DFT results

DFT-PBEsol predicts that cubic GaRe (P213, no. 198) has a N(E) within ~0.2 eV of EF of 0.818 states/eV per atom.
DFT (LDA) predicts that NiPtPb2 (P-3m1) has a volume of 20 Å³/atom.
DFT-r2SCAN gives monoclinic ordered Zn0.25Cd0.75S0.25Se0.5Te0.25 (Cm, no. 8) (+2% strain applied along the [010] axis) a volume of 28 Å³/atom.
DFT-PBEsol predicts that orthorhombic ordered In0.6Al0.4As0.4Sb0.6 (Imm2, no. 44) has a min. optical phonon freq. at Γ (imag. as negative) of 34.66 cm-1, an isotropic average of the lattice thermal conductivity tensor at 300 K of 8.765 W/m-K and a lattice thermal conductivity (κxx + κyy + κzz)/3 at 300 K with one isotope per element of 8.808 W/m-K.
optB88-vdW gives rhombohedral ordered GaP0.25As0.25Sb0.5 (R3m, no. 160) a N(E) within ~0.2 eV of EF of 0.038 states/eV per atom.
DFT (LDA) gives Heusler AlNbRu2 (+0.8% strain applied along the [001] axis) a N(E) within ~0.2 eV of EF of 0.088 states/eV per atom, a strain energy of 0.969 meV/atom and a uniaxial stress σ (positive in tension) of 2.683 GPa.
PET-OMat-S (machine-learned potential) predicts that tetragonal Bi2LaLi (P4/nmm, no. 129) (remark: without LO-TO splitting) has a highest optical phonon frequency at Γ of 333 cm-1.
DFT-r2SCAN predicts that rhombohedral ordered Sc0.4Ga0.2Al0.4N (R-3m, no. 166) has an electron effective mass of 0.43 m_0.